First-principles data

Crystal  Space group  System  Functional  Remark  Result
GaAl₂LaO₆  R3, #146  -  PBEsol  -  hole conductivity effective mass (directional harmonic mean) 2.066 m0; VRH shear modulus G 90.35 GPa; E_Hill 233.7 GPa; elastic stiffness c11 342.3 GPa; elastic stiffness c12 139.6 GPa
ScB₅N₆  P6̄2m, #189  cell parameters taken from AlB₅N₆  revTPSS  doubtful  hole conductivity effective mass (directional harmonic mean) 1.892 m0
Li4Ti2SnSiO10  P-4m2  -  r²SCAN  -  hole conductivity effective mass (directional harmonic mean) 1.614 m0
CsSrBr3  P1  at 4 GPa  PBE+D3(BJ)  doubtful  hole conductivity effective mass (directional harmonic mean) 1.410 m0
RuO₄  C2/c, #15  pressure: 6 GPa  LDA  doubtful  hole conductivity effective mass (directional harmonic mean) 1.275 m0
Mg₂PbI₆  R3m, #160  -1.6% uniaxial strain parallel to [0001]  PBE+D3(BJ)  -  hole conductivity effective mass (directional harmonic mean) 1.180 m0; strain energy 0.608 meV per atom; uniaxial stress (+ tensile, − compressive) -0.339 GPa
Ga4Te2SeS  P3m1  -  PBEsol+D3  doubtful: the gap is so narrow that the bands may be inverted  hole conductivity effective mass (directional harmonic mean) 0.211 m0
Cs₆OCl₄  R3̄c, #167  +2% uniaxial strain parallel to [0001]  LDA  -  hole conductivity effective mass (directional harmonic mean) 5.016 m0
AlGa₂YAs₄  Pm, #6  -  PBE  doubtful: the gap is so narrow that the bands may be inverted  hole conductivity effective mass (directional harmonic mean) 0.859 m0
MgGeSSe  R3m, #160  -  mBJ  -  hole conductivity effective mass (directional harmonic mean) 0.735 m0
AlScYN₃  Cm, #8  +2% uniaxial strain parallel to [010]  r²SCAN  -  hole conductivity effective mass (directional harmonic mean) 0.434 m0; strain energy 3.898 meV per atom; uniaxial stress (+ tensile, − compressive) 5.435 GPa
ZnCd₂MgS₄  P3m1, #156  +2% uniaxial strain parallel to [11̄00]  PBEsol  -  hole conductivity effective mass (directional harmonic mean) 0.446 m0; strain energy 1.453 meV per atom; uniaxial stress (+ tensile, − compressive) 1.112 GPa